{"formula": "iron monoselenide", "sg": "P4/nmm", "case": "ε_[110] = -1.5%, uniaxial", "xc": "rev-vdW-DF2", "remark": "doubtful", "lowest optical-branch frequency at the BZ center (negative for an imaginary mode) [cm-1]": 139.5}
{"formula": "wurtzite InSb", "sg": "P63mc", "xc": "DFT (PBE)", "lowest optical-branch frequency at the BZ center (negative for an imaginary mode) [cm-1]": 29.51}
{"formula": "Ge2Si", "sg": "C2/m", "case": "under 4 GPa pressure", "xc": "PET-OMat-S (machine-learned potential)", "lowest optical-branch frequency at the BZ center (negative for an imaginary mode) [cm-1]": 82.72}
{"formula": "hcp Al", "sg": "P63/mmc", "case": "-1% biaxial strain in the (0001) plane", "xc": "PET-OMat-S (machine-learned potential)", "lowest optical-branch frequency at the BZ center (negative for an imaginary mode) [cm-1]": 114.4}
{"formula": "dicalcium nitride hydride", "sg": "P-3m1", "case": "+1.5% [11-20]/[1-100] shear strain", "xc": "PET-OMAD-S (machine-learned potential)", "lowest optical-branch frequency at the BZ center (negative for an imaginary mode) [cm-1]": 179.0}
{"formula": "Si3C5", "sg": "P-43m", "case": "-2.25% biaxial strain in the (001) plane", "xc": "WC", "lowest optical-branch frequency at the BZ center (negative for an imaginary mode) [cm-1]": 376.4}
{"formula": "HfTaC2", "sg": "P4/mmm", "case": "at 15 GPa", "xc": "DFT (PBE)", "lowest optical-branch frequency at the BZ center (negative for an imaginary mode) [cm-1]": 169.0}
{"formula": "Zr3Si3N8", "sg": "Pm", "xc": "PET-OMat-S (machine-learned potential)", "lowest optical-branch frequency at the BZ center (negative for an imaginary mode) [cm-1]": 71.60}
{"formula": "ZrSSe", "sg": "P3m1", "xc": "PBE+D3(BJ)", "lowest optical-branch frequency at the BZ center (negative for an imaginary mode) [cm-1]": 116.9}
{"formula": "dilithium oxide", "sg": "Pn-3m", "xc": "DFT (PBE)", "remark": "doubtful", "lowest optical-branch frequency at the BZ center (negative for an imaginary mode) [cm-1]": 21.94}
{"formula": "PbGeF8", "sg": "C2/m", "xc": "PBE+D3(BJ)", "lowest optical-branch frequency at the BZ center (negative for an imaginary mode) [cm-1]": -277.5}
{"formula": "AlB2-type yttrium diboride", "sg": "P6/mmm", "case": "under biaxial strain of +2.4% in the (0001) plane, other dimensions fixed", "xc": "PET-OMat-S (machine-learned potential)", "lowest optical-branch frequency at the BZ center (negative for an imaginary mode) [cm-1]": 330.7}
{"formula": "Ti3GeS4O", "sg": "P-6m2", "xc": "CHGNet 0.3.0 (machine-learned potential)", "lowest optical-branch frequency at the BZ center (negative for an imaginary mode) [cm-1]": -37.92}
{"formula": "tetragonal silicon(IV) sulfide", "sg": "I-42d", "xc": "DFT (PBE)", "lowest optical-branch frequency at the BZ center (negative for an imaginary mode) [cm-1]": 117.2}
{"formula": "AuVC2O6", "sg": "R-3", "xc": "MACE-MPA-0 (machine-learned potential)", "remark": "doubtful: it relaxed to a cell whose proportions differ from the given one's by over 8%", "lowest optical-branch frequency at the BZ center (negative for an imaginary mode) [cm-1]": 36.70}
{"formula": "EuSrTi2O6", "sg": "P4/mmm", "xc": "MACE-MPA-0 (machine-learned potential)", "lowest optical-branch frequency at the BZ center (negative for an imaginary mode) [cm-1]": -28.56}